{"compound": "ZrCrN2", "space_group": "P-3m1", "method": "WC", "remark": "not the ground state", "volume [Å³/atom]": 11}